Calculated properties

Calculations on Th₂VN₃ (Immm, No. 71) with DFT (r2SCAN) yield a total magnetic moment per atom of 0.00 μB per atom.

With DFT (PBE), we obtain for Lu₂IrPt (Fm3̄m, No. 225) an elastic shear modulus of 42 GPa and a Young's modulus of 115 GPa.

Calculations on GdCu2NiO6 (P-1) with DFT (r2SCAN) (remark: the magnetic order is undecided) yield a maximum magnetic moment on an individual atom of 6.88 μB, a μ_0M_s of 0.00 T and an energy change from FM to the most stable non-FM ordering of -4 meV per magnetic atom.

With r2SCAN+rVV10, we obtain for Cs₂SiP₂ (Ibam, No. 72) a calculated minimum vertical gap between the valence and conduction bands of 1.83 eV.

With DFT (r2SCAN), we obtain for FeTiN₂ (P6₃/mmc, No. 194) a density of 5.74 g/cm³, an energy relative to competing phases of 66 meV atom⁻¹ and a cohesive energy of the solid of 5.71 eV atom⁻¹.

Calculations on Rb₂CoSe₂ (Ibam, No. 72) with r2SCAN+rVV10 yield a density of 4.16 g/cm³, an energy relative to competing phases of -49 meV atom⁻¹ and a cohesive energy of the solid of 3.40 eV atom⁻¹.

Calculations on Cs₂Mg₃SiAs₄ (C222, No. 21) with DFT (r2SCAN) yield a density of 3.86 g/cm³, an energy relative to competing phases of -23 meV atom⁻¹ and a cohesive energy of the solid of 2.99 eV atom⁻¹.

With BEEF-vdW, we obtain for ZnBe2N2 (Immm) a formation energy per atom of -0.61 eV atom⁻¹.